DFT results

| formula | space group | system | functional | result |
|---|---|---|---|---|
| Cs6P2Se5S | Cm | - | SevenNet-0 (machine-learned potential) | volume 40.8 Å³/atom |
| Ag₂In₂GeO₆ | C2/m | neutral oxygen-site vacancy (V_O) (4-fold site), 33 atoms/cell | hybrid DFT (HSE06) | calculated widest gap near the Fermi level 2.037 eV; calculated gap between filled and empty levels 2.037 eV |